First-principles data

formula, space group, case, functional, remark, result
In2B2As3Sb, "P1, #1", -, r²SCAN, -, D(E) averaged from about 0.4 eV below to about 0.4 eV above E_F 0.150 states/eV per atom
Zr4Ta2C5, "C2/m, #12", -, HSE06, -, D(E) averaged from about 0.4 eV below to about 0.4 eV above E_F 0.230 states/eV per atom
LaIrAs2, "R-3m, #166", "point defect As_Ir⁰, calculated in a cell of 32 atoms", PBEsol, -, D(E) averaged from about 0.4 eV below to about 0.4 eV above E_F 0.238 states/eV per atom
CoGa2Al6, "P31m, #157", "point defect v_Ga⁰, calculated in a cell of 54 atoms", rev-vdW-DF2, -, D(E) averaged from about 0.4 eV below to about 0.4 eV above E_F 0.347 states/eV per atom
Ba3RuFe2O9, "P-3m1, #164", -, r2SCAN+rVV10, -, D(E) averaged from about 0.4 eV below to about 0.4 eV above E_F 0.194 states/eV per atom; degree of spin polarisation around E_F 34.41 %; largest local magnetic moment (spin contribution) 3.659 Bohr magnetons
TiNb5Mo6, "Immm, #71", -, r²SCAN, -, D(E) averaged from about 0.4 eV below to about 0.4 eV above E_F 0.858 states/eV per atom
MoVS4, -, "point defect Va_S⁰ (next to 2 Mo and 1 V) in a sheet, calculated in a cell of 36 atoms", N12, -, D(E) averaged from about 0.4 eV below to about 0.4 eV above E_F 0.463 states/eV per atom
W4AlSe8, F-43m, "Cl substituting for Se (4-fold site), 1 in 16", PBEsol, "doubtful: the cells may differ in a second way, such as a distortion that only some of them made, so their differences needn't come from the stated change", D(E) averaged from about 0.4 eV below to about 0.4 eV above E_F 0.466 states/eV per atom